Simulation summary

| Compound | Theory | Remark | Thermochemical threshold energy at 0 K [eV] |
|---|---|---|---|
| the gas-phase dissociative ionization e⁻ + GaMe2(NiPr2) → GaMe2⁺ + NiPr2 + 2 e⁻ | B2GP-PLYP-D3(BJ)//ωB97X-D3(BJ) | not checked against measurements | 9.31 |